First-principles data

Li4In2Al2Se3S5 (P1), +1% biaxial strain in the (100) plane, other dimensions held; PBEsol; mean distance to the closest neighbouring atom 2.365 Å; min. Al–1NN distance 2.263 Å; maximum first-shell Al–neighbour separation r_max 2.407 Å
Tl2Cu3Se4 (No. 69); HSE06 (remark: doubtful: it includes the strain energy of another functional's geometry); heat of formation -0.14 eV per atom
SrAu2ZnSn (No. 22), I-4m2-ordered; r2SCAN; unit-cell edge length a 6.279 Å; lattice constant b 6.281 Å; cell parameter along the c axis 11.79 Å; density 9.511 g/cc; mean distance to the closest neighbouring atom 2.862 Å
LaLuO3 (P3m1); r2SCAN; unit-cell edge length a 3.766 Å; cell parameter along the c axis 5.945 Å; density 8.229 g/cc; mean distance to the closest neighbouring atom 2.289 Å; min. Lu–1NN distance 2.164 Å; maximum first-shell Lu–neighbour separation r_max 2.207 Å
SrVS3 (Cmc21); HSE06; net spin moment 0.20 μB/atom
Ti6RuTeSe (No. 190); r²SCAN+SOC; volume per atom 17.0 Å^3/atom
Ba3SrRh2O9 (No. 164); PBEsol; volume per atom 15.2 Å^3/atom
barium metaphosphate (No. 15); rSCAN; computed minimum direct band gap 6.028 eV